Simulation summary

Formula; Space group; Case; experiment; Functional; Result
ordered Cd0.75Zn0.25Se; No. 215; -; -; G0W0 from r2SCAN (with r2SCAN's spin-orbit coupling added); "calculated least direct gap by G0W0 with spin-orbit coupling 1.77 eV; calculated excess of the least direct gap over the band gap by G0W0 with spin-orbit coupling 0.00 eV"
Co8 Sc3 Sn1; No. 156; -; -; r²SCAN; "density 7.29 g/cm³; energy above competing phases 28 meV/atom; cohesive energy 4.64 eV/atom; states at Fermi level 0.72 per eV per atom"
MnFe4Ga; P-3m1; (0001) surface; -; r²SCAN; work function 4.6 eV
CuInSe2; Pna21; no spin; CuInSe2 (chalcopyrite, I-42d): bulk modulus = 62 GPa; r²SCAN; bulk modulus 61 GPa